Computed values

TiWS2Te2 [P-6m2, no. 187] / HLE17 / net magnetization: 0.02 Bohr magnetons per atom
KHf2N3 [P-3m1] / PBEsol / static dielectric constant ε0: 29.8